Within PBEsol ΔSCF on r2SCAN+rVV10 geometries, a C atom (bonded to 3 H and N; one of 6 alike) of intact adsorbed ZrCp(NMe2)3 on clean (110)-oriented GaAs surface (adsorption density 0.74 nm⁻²) (remark: its lab check passed, but had no case like this) is found to have a BE(C 1s) relative to E_vac of the surface prior to adsorption (single-line experimental calibration) of 290.58 eV.
Within PBEsol ΔSCF on r2SCAN geometries, an added C atom (bonded to 1 Al at 2.01 Å, 2 Hf at 2.11 to 2.20 Å and 2 Ti at 2.19 to 2.59 Å; 1.5 Å outside the electrode's outer plane) at C on O's site (1.5 Å outside the electrode's outer plane) in a stack of m-phase HfO2(001) contacted on both sides by Ti3AlC(001) (remark: atoms' shifts narrowly missed their lab check; one small model of the interface; atoms move off their sites; the stack's own moments are left out) is found to have a C 1s CEBE (zero at EF, scale calibrated to one measured line) of 282.59 eV, a shift in the carbon 1s binding energy from its average in the interior of the electrode in the structure without the defect of 0.24 eV, an initial-state part of ΔEB(C 1s) w.r.t. the mean EB of interior electrode sites with the defect absent of 0.30 eV and a ΔEB(C 1s), final-state component, with zero at the mean line inside the electrode of the defect-free stack of -0.06 eV.
A C atom (in C10H30N5Ta; bonded to 3 H and N; one of 10 alike) of reacted Ta(NMe2)5 (split into C8H24N4Ta (on Hf and O) and C2H6N (on Hf)) on clean monoclinic HfO2(001) slab (adsorption density 0.95 nm⁻²) was studied in r2SCAN ΔSCF on r2SCAN+rVV10 geometries (remark: its lab check passed, but had no case like this; the surface is metastable, as it has a lower form; includes a rearrangement of the slab; other products may be lower), where its BE(C 1s) relative to E_vac of the surface prior to adsorption (single-line experimental calibration) equals 290.59 eV.
A C atom (bonded to 3 H and C; one of 2 alike) of intact adsorbed SiH3(NEt2) on Ru(0001) surface with a 1/4 ML p(2×2) oxygen adlayer in hcp hollow sites (adsorption density 0.99 nm⁻²) was studied in RPBE ΔSCF on r2SCAN+rVV10 geometries (remark: its lab check passed, but had no case like this; at best metastable, as a reacted form is lower; the hole is probably overscreened in this small cell), where its binding energy of the C 1s photoemission line (zero at the Fermi level, calibrated using one measured line) equals 284.50 eV.
A C atom (in C6H18N3Ti; bonded to 3 H and N; one of 6 alike) of the adsorbed product of the step Si-H* + Ti(NMe2)4 → Si-Ti(NMe2)3* + HNMe2 on Si0.5Ge0.5(100)-(2×1), with one H on each dimer atom (coverage 0.82 per nm²) was studied in r2SCAN ΔSCF on r2SCAN+rVV10 geometries (remark: its lab check passed, but had no case like this; one random arrangement of the alloy; the product may have lower forms), where its BE(C 1s) relative to E_vac of the surface prior to adsorption (single-line experimental calibration) equals 290.28 eV.
Within HSE06 ΔSCF on r2SCAN+rVV10 geometries, a surface C atom (bonded to H and 3 Si; level with the adsorbate-free surface's top heavy atom) beside reacted HBr (split into Br (on Si) and H (on C)) on bare 4H-SiC(11-20) (coverage 0.93 per nm²) (remark: its lab check passed, but had no case like this; other products may be lower) is found to have a BE(C 1s) relative to E_vac of the surface prior to adsorption (single-line experimental calibration) of 288.86 eV and a C 1s CLS relative to the substrate component of 0.96 eV.
Within HSE06 ΔSCF on r2SCAN+rVV10 geometries, a C atom (in C5H7NiO2; bonded to 3 H and C; one of 2 alike) of the adsorbed product of the step O-H* + Ni(acac)2 → O-Ni(acac)* + Hacac on α-cristobalite SiO2 (101) with silanol number αOH = 4.9 nm⁻² (single silanols) (adsorption density 0.61 nm⁻²) (remark: its lab check passed, but had no case like this; the product may have lower forms) is found to have a BE(C 1s) relative to E_vac of the surface prior to adsorption (single-line experimental calibration) of 290.83 eV.
A C atom (in C6O5W; bonded to O and W; one of 4 alike) of reacted W(CO)6 (split into C6O5W (on Al and N) and O (on Al)) on clean (10-10)-oriented AlN surface (adsorption density 1.08 nm⁻²) was studied in PBEsol ΔSCF on r2SCAN+rVV10 geometries (remark: its lab check passed, but had no case like this; other products may be lower; less sure, as electrons probably drifted into a level that the hole pulls down), where its BE(C 1s) relative to E_vac of the surface prior to adsorption (single-line experimental calibration) equals 291.76 eV.
A C atom (bonded to 3 H and N; C-N 1.44 Å; one of 6 alike) of intact adsorbed Zr(NMe2)4 on F-terminated Si(100)-(2×1) (one F per dimer atom) (adsorption density 0.85 nm⁻²) was studied in r2SCAN ΔSCF on r2SCAN+rVV10 geometries (remark: its lab check passed, but had no case like this; at best metastable, as a reacted form is lower), where its BE(C 1s) relative to E_vac of the surface prior to adsorption (single-line experimental calibration) equals 291.53 eV.
A C atom (bonded to 3 H and N; one of 4 alike) of intact adsorbed Zr(NEtMe)4 on amorphous Al2O3 with 7.2 OH per nm² (coverage 0.45 per nm²) was studied in PBEsol ΔSCF on r2SCAN+rVV10 geometries (remark: its lab check passed, but had no case like this; one small patch, and a learned potential made the glass; the surface is metastable, as it has a lower form; at best metastable, as a reacted form is lower; a bond of the surface opens), where its BE(C 1s) relative to E_vac of the surface prior to adsorption (single-line experimental calibration) equals 290.44 eV.
A C atom (in C2H5O; bonded to 3 H and C) of reacted EtOH (split into C2H5O (on Y) and H (on O)) on Y2O3(111) (bixbyite, clean surface) (adsorption density 0.52 nm⁻²) was studied in PBEsol ΔSCF on r2SCAN+rVV10 geometries (remark: its lab check passed, but had no case like this; other products may be lower), where its BE(C 1s) relative to E_vac of the surface prior to adsorption (single-line experimental calibration) equals 290.15 eV.
A C atom (in C6H16N2Ti; bonded to 3 H and N; 2.3 Å above the adsorbate-free surface's top heavy atom) of the adsorbed product of the step O-H* + O-Ti(NEtMe)3* → (O)2Ti(NEtMe)2* + HNEtMe (earlier: Ti(NEtMe)4 binds at O-H and loses NEtMe as HNEtMe) on hydroxylated anatase TiO2(001), with 4.7 terminal OH per nm² (coverage 0.78 per nm²) was studied in HSE06 ΔSCF on r2SCAN+rVV10 geometries (remark: its lab check passed, but had no case like this; the real surface's full reconstruction is left out; the product may have lower forms), where its BE(C 1s) relative to E_vac of the surface prior to adsorption (single-line experimental calibration) equals 291.07 eV.
Within PBEsol ΔSCF on r2SCAN+rVV10 geometries, a C atom (bonded to 3 H and Si; one of 3 alike) of intact adsorbed SiMe3(NMe2) on clean Ta(110) (adsorption density 0.81 nm⁻²) (remark: its lab check passed, but had no case like this; the hole is probably overscreened in this small cell; a charge-transfer final state, so the main line may lie higher) is found to have a binding energy of the C 1s photoemission line (zero at the Fermi level, calibrated using one measured line) of 285.23 eV.
A C atom (bonded to 3 H and In; C-In 2.16 Å) of intact adsorbed InMe3 on bare monoclinic ZrO2(-111) (coverage 0.75 per nm²) was studied in r2SCAN ΔSCF on r2SCAN+rVV10 geometries (remark: its lab check passed, but had no case like this), where its BE(C 1s) relative to E_vac of the surface prior to adsorption (single-line experimental calibration) equals 288.33 eV.
A C atom (bonded to H, O and C, and to Co of the surface) of intact adsorbed butanal on bare Co(0001) (coverage 1.19 per nm²) was studied in PBEsol ΔSCF on r2SCAN+rVV10 geometries (remark: its lab check passed, but had no case like this), where its binding energy of the C 1s photoemission line (zero at the Fermi level, calibrated using one measured line) equals 284.90 eV.
A C atom (in C5HF6O2; bonded to 3 F and C; one of 2 alike) of reacted hexafluoroacetylacetone (enol) (split into C5HF6O2 (on Zn) and H (on O)) on ZnO(10-10) (wurtzite), hydroxylated, with 3.0 terminal OH/nm², 3.0 bridging OH/nm² and 3.0 H2O/nm² (adsorption density 0.75 nm⁻²) was studied in r2SCAN ΔSCF on r2SCAN+rVV10 geometries (remark: its lab check passed, but had no case like this; other products may be lower), where its BE(C 1s) relative to E_vac of the surface prior to adsorption (single-line experimental calibration) equals 297.30 eV.